Calculated properties

r2SCAN gives ordered Cd$_{0.4}$Zn$_{0.6}$Se$_{0.2}$Te$_{0.8}$ (R3m) (under 2 GPa) a ΔV/V of -3.749 %.

rev-vdW-DF2 gives PbSi5C5Sn (P3m1) (at 1 GPa) a ΔV/V of -1.382 %.

PBEsol gives alpha-molybdenum disilicide (under 8 GPa) a ΔV/V of -3.328 %.

PBE+D3(BJ) predicts that ZnAl$_{2}$SiO$_{6}$ (P-3m1) (under 4.5 GPa) has a ΔV/V of -5.145 %.